Calculated properties

Calculations on Al1 Pt8 (I4/mmm) with r2SCAN meta-GGA yield a single-crystal elastic constant C11 of 377 GPa, a single-crystal elastic constant C12 of 181 GPa, a single-crystal elastic constant C13 of 229 GPa, a single-crystal elastic constant C33 of 328 GPa, a single-crystal elastic constant C44 of 99.4 GPa and a single-crystal elastic constant C66 of 56.1 GPa.
Calculations on Ba5 Ge4 (C2/m) with r2SCAN meta-GGA yield a single-crystal elastic constant C44 of 30.6 GPa, a single-crystal elastic constant C55 of 16.6 GPa, a single-crystal elastic constant C66 of 20.7 GPa, a single-crystal elastic constant C15 of -4.2 GPa, a single-crystal elastic constant C25 of 1.1 GPa and a single-crystal elastic constant C35 of -12.7 GPa.